First-principles data

With HSE06 hybrid DFT, we obtain for Cs$_2$ThIBr$_5$ (No. 107) a theoretical electronic band gap of 4.62 eV.
With HSE06 hybrid DFT, we obtain for Rb2AgYbCl6 (Fm-3m) a theoretical electronic band gap of 2.55 eV.
Calculations on Sc$_6$Cu$_5$Au (No. 65) with r2SCAN meta-GGA yield a theoretical electronic band gap of 0.00 eV.
With HSE06 hybrid DFT, we obtain for KCd$_2$Zn$_2$P$_3$ (No. 166) a theoretical electronic band gap of 1.06 eV.
With HSE06 hybrid DFT, we obtain for FrCoO$_2$ (No. 63) a theoretical electronic band gap of 3.76 eV.
Calculations on In5Bi3 (I4/mcm) with r²SCAN+rVV10 yield a theoretical electronic band gap of 0.00 eV. As measured, it has a band gap of 0 eV (tetragonal, a metal, no gap).
With HSE06 hybrid DFT, we obtain for Ba4Y2Cu7O15 (Cmmm) a theoretical electronic band gap of 0.00 eV.
Calculations on Ra2CoMoO6 (Fm-3m) with HSE06 hybrid DFT yield a theoretical electronic band gap of 3.03 eV.
Calculations on LaAu8Al2 (P-1) with r2SCAN meta-GGA yield a theoretical electronic band gap of 0.00 eV.
Calculations on Sc3PtGa2Al3 (P-62m) with r2SCAN meta-GGA yield a theoretical electronic band gap of 0.00 eV.
Calculations on Ti$_5$CSb$_3$ (No. 193) with r2SCAN meta-GGA yield a theoretical electronic band gap of 0.00 eV.
With HSE06 hybrid DFT, we obtain for ordered Cs$_{0.5}$Rb$_{0.5}$IO$_3$ (No. 6) a theoretical electronic band gap of 4.06 eV.